Calculated properties

- NaPSe₂ in C2/m, neutral P(Se) (4-fold site), 32-site supercell, all Δμ = 0 relative to the elemental phases: r²SCAN formation energy 1.01 eV
- TiMg₂SiO₆ in R3, neutral V(Ti), 40-site supercell, all Δμ = 0 relative to the elemental phases: RPBE (remark: doubtful: it includes the strain energy of another functional's geometry) formation energy 13.81 eV
- ordered PtGe₀.₅Si₀.₅ in Pm, neutral Siᵢ, 32-site supercell, all Δμ = 0 relative to the elemental phases: PBEsol formation energy 3.56 eV
- MoP (molybdenum phosphide) in Amm2, neutral Pᵢ, +2% biaxial (10-10) strain, 32-atom supercell, P-rich conditions: LDA (remark: doubtful: it includes the strain energy of another functional's geometry) formation energy 3.52 eV
- BiInAsSb in R3m, neutral As-on-Bi antisite, 28-atom cell, from the pure elements: PBE (remark: doubtful: it includes the strain energy of another functional's geometry) formation energy -0.26 eV
- Ge₅C in P3m1, neutral V(C), C-rich case, periodic cell with 24 atoms: LDA (remark: doubtful: it includes the strain energy of another functional's geometry) formation energy -2.12 eV
- BiSb₃Te₆ in P1, neutral V(Te) (site 5 of 6), 30-site supercell, all Δμ = 0 relative to the elemental phases: PBE+D3(BJ) formation energy 1.54 eV
- In₃Sb₂As in P2₁, neutral Sb(As), 24-site supercell, all Δμ = 0 relative to the elemental phases: PBE formation energy 0.25 eV
- GeBi2Te4 in R-3m, neutral Bi-on-Te antisite (3-fold site), 28-atom cell, from the pure elements: rVV10 formation energy 0.69 eV
- ordered Sn₀.₅Ge₀.₅Se₂ in I-4, neutral V(Sn), +0.8% biaxial (001) strain, 30-atom supercell, elemental reference states: PBE+D3 formation energy 2.93 eV
- 1T-TiS2 in P-3m1, neutral Ti interstitial, under +1.5% of biaxial strain in the (0001) plane, 27-atom cell, S-rich: vdW-DF-cx (remark: doubtful: it includes the strain energy of another functional's geometry) formation energy 1.90 eV
- Ge₂SbGaTe₅ in P3m1, neutral V(Te) (next to 6 Ge), 36-site supercell, all Δμ = 0 relative to the elemental phases: rev-vdW-DF2 formation energy 1.35 eV
- ordered W₀.₂₅Mo₀.₇₅Te₂ in P-6m2, neutral V(Te) (site 2 of 4), 36-site supercell, all Δμ = 0 relative to the elemental phases: PBEsol (remark: doubtful: it includes the strain energy of another functional's geometry) formation energy 2.13 eV
- Ag2AlGaTe4 in I-4, neutral Al interstitial, 32-atom cell, from the pure elements: r²SCAN formation energy 2.09 eV
- sodium zinc tantalum oxide (Na₂ZnTaO₄) in P-6m2, neutral V(Ta), 32-site supercell, all Δμ = 0 relative to the elemental phases: PBEsol (remark: doubtful: it includes the strain energy of another functional's geometry) formation energy 3.68 eV
- LiNa₂SbO₄ in P-6m2, neutral Li(Na), biaxially strained by -1% in the (0001) plane (ordered-cell indices), supercell of 32 atoms, chemical potentials of the pure elements: PBEsol formation energy -0.34 eV
- ordered YTiGe₀.₅Si₀.₅ in P4mm, neutral Ti(Y) (next to 1 Ge, 4 Si and 4 Ti), 24-site supercell, all Δμ = 0 relative to the elemental phases: rev-vdW-DF2 (remark: doubtful: it includes the strain energy of another functional's geometry) formation energy 0.42 eV
- lanthanum aluminum silicide (LaAlSi) in I4₁md, neutral La(Al), 30-site supercell, all Δμ = 0 relative to the elemental phases: PBE formation energy 2.51 eV
- 4H-germanium, neutral V(Ge) (site 1 of 2), 32-site supercell, all Δμ = 0 relative to the elemental phases: Tersoff (force field) formation energy 3.62 eV
- SnPbSTe in R3m, neutral V(Te), 28-site supercell, all Δμ = 0 relative to the elemental phases: r²SCAN (remark: doubtful: it includes the strain energy of another functional's geometry) formation energy 1.39 eV
- Nb2CuAl in Pmmm, neutral Nb-on-Cu antisite, 32-atom cell, from the pure elements: PBEsol formation energy 0.30 eV
- strontium platinum silver arsenide (Sr₂PtAgAs₂) in P-6m2, neutral Pt(Ag), 24-site supercell, all Δμ = 0 relative to the elemental phases: PBE (remark: doubtful: it includes the strain energy of another functional's geometry) formation energy -0.78 eV
- Pb2SSe in R-3m, neutral S vacancy, 28-atom cell, from the pure elements: PET-OMat-S (machine-learned potential) formation energy 2.10 eV
- rock-salt hafnium nitride in Fm-3m, neutral V(Hf), N-rich case, periodic cell with 32 atoms: PET-MAD-S 1.6 (machine-learned potential) formation energy -2.18 eV
- 4H-silicon carbide, neutral V(C) (site 2 of 2), C-rich case, periodic cell with 32 atoms: LAK (remark: doubtful: it includes the strain energy of another functional's geometry) formation energy 5.08 eV
- stishovite (silica) in P4₂/mnm, neutral V(Si), Si-rich case, periodic cell with 24 atoms: r²SCAN formation energy 14.99 eV
- ordered MoS₀.₇₅Se₀.₇₅Te₀.₅ in Pm, neutral V(Se) (site 1 of 3), 24-site supercell, all Δμ = 0 relative to the elemental phases: rSCAN (remark: doubtful: it includes the strain energy of another functional's geometry) formation energy 2.67 eV
- HfZr in P-6m2, neutral Hf vacancy, 36-atom cell, Zr-rich: PBEsol formation energy 2.29 eV
- CdSnF6 in R-3, neutral Sn-on-Cd antisite, 32-atom cell, from the pure elements: PBE formation energy -0.18 eV
- intermetallic Ti₂TaRuAl₈ in Amm2, neutral Ta(Ti) (site 2 of 2), 36-site supercell, all Δμ = 0 relative to the elemental phases: r²SCAN (remark: doubtful: it includes the strain energy of another functional's geometry) formation energy 0.57 eV
- ordered Mo₀.₅W₀.₅Te₂ in P-6m2, neutral W(Te) (next to 3 W), 24-site supercell, all Δμ = 0 relative to the elemental phases: PET-OMat-S (machine-learned potential) (remark: doubtful: it includes the strain energy of another functional's geometry) formation energy 4.30 eV
- ordered HfSn₀.₅Si₀.₅O₄ in I-4m2, neutral V(Hf) (4-fold site), 24-site supercell, all Δμ = 0 relative to the elemental phases: PBEsol formation energy 17.19 eV